Calculated properties

At the PET-MAD-S 1.6+D3(BJ) (machine-learned potential) level, trigonal RuHfBr6 (P-31m, #162) shows a K0 of 15 GPa. At the HSE12 level, Al3PSb2 (P3m1) shows a calculated band gap of 1.20 eV. According to PBEsol+DMFT, rhombohedral SnMnBr6 (R-3, #148) has a calculated band gap of 1.61 eV. At the r2SCAN meta-GGA level, tetragonal Al3AgAs2Te2 (P-4m2, #115) shows a static relative permittivity of 9.9. According to r2SCAN meta-GGA, orthorhombic NbW3C4 (Amm2, #38) has an average DOS within approximately ±0.2 eV of the Fermi level of 0.380 states/eV per atom. At the HSE06 hybrid DFT level, orthorhombic Au5Ta (Cmmm, #65) (remark: without LO-TO splitting) shows a highest optical phonon frequency at Γ of 143 cm-1. According to HSE06 hybrid DFT, orthorhombic Ti2Mg2SrO7 (Imm2, #44) (under uniaxial strain of -3% in the [100] direction, other dimensions fixed) has a calculated lowest direct band-gap energy E_dir of 4.660 eV. According to DFT (PBEsol), tetragonal CoTaGe (P4/nmm, #129) has an average DOS within approximately ±0.2 eV of the Fermi level of 0.425 states/eV per atom. At the DFT-LDA level, hexagonal SnCuZr (P-6m2, #187) shows an average DOS within approximately ±0.2 eV of the Fermi level of 0.448 states/eV per atom. According to DFT (PBEsol), orthorhombic AlTlNP (Pmc2_1, #26) has a Voigt–Reuss–Hill shear modulus of 40.82 GPa, a Young's modulus E in the Hill approximation of 107.1 GPa, a VRH Poisson's ratio of 0.312, a polycrystalline longitudinal elastic wave velocity vl of 4.846 km s⁻¹, a transverse wave speed cT in a polycrystalline solid of 2.534 km s⁻¹ and a Debye characteristic temperature from elastic data of 321.8 K. According to DFT-LDA, tetragonal MgCs2I4 (I4/mmm, #139) has an electron band mass of 0.40 m_e. According to r2SCAN meta-GGA, monoclinic Al2InP2Sb (Cm, #8) (ε_[100] = +1.2%, uniaxial) has an atomic volume of 25.0 Å³/atom.